Computed values

| Crystal | Space group | Theory | Result |
|---|---|---|---|
| H–Si–NH–Si(O)–CN dimers at −1% strain | - | PBE | strain and steric energy penalty 0.93 eV per dimer; ionization energy 6.25 eV |
| TiReP | P-62m | r²SCAN | density ρ 10.63 g/cm^3; energy relative to competing phases 25 meV/atom; cohesive energy per atom 6.09 eV/atom; DOS(EF) 0.69 per eV per atom |